Computed values

KNi2F6 [Fm-3m] was studied in DFT-r2SCAN, where its compression modulus equals 105 GPa.
Ru2NbIn [Fm-3m] was studied in DFT-r2SCAN, where its compression modulus equals 230 GPa.
Within DFT-r2SCAN, cubic LaTiO3 [Pm-3m] is found to have a compression modulus of 200 GPa.
Lu2ZnP2S [R3m] was studied in r2SCAN+rVV10, where its compression modulus equals 89 GPa.
Tl2Pb2Se3 [R-3m] was studied in r2SCAN+rVV10, where its compression modulus equals 32 GPa.
Within DFT-r2SCAN, TiVIn2 [P4/mmm] (no spin) is found to have a compression modulus of 117 GPa.
Within r2SCAN+rVV10, K2AuPSe4 [P2_1/m] is found to have a compression modulus of 20 GPa.
Within DFT-r2SCAN, Ni2BeAl [Fm-3m] is found to have a compression modulus of 182 GPa.
Within r2SCAN+rVV10, NbOI2 [C2] is found to have a compression modulus of 30 GPa.
Within DFT-r2SCAN, SrIr2S4 [Fd-3m] is found to have a compression modulus of 104 GPa.
Within DFT-r2SCAN, YNO4 [I4_1/amd] is found to have a compression modulus of 130 GPa.
Within DFT-r2SCAN, Hf2HgSe [P6_3/mmc] is found to have a compression modulus of 118 GPa.
Within DFT-r2SCAN, NiSiP4 [P2_12_12] (spin polarisation off) is found to have a compression modulus of 132 GPa.
Within DFT-PBE, MgBe5N4 [P2/m] is found to have a compression modulus of 191 GPa.
Pd2HgSb2 [P2_1/m] was studied in r2SCAN+rVV10, where its compression modulus equals 80 GPa.
Within r2SCAN+rVV10, NaTl4O2I [C2/c] is found to have a compression modulus of 18 GPa.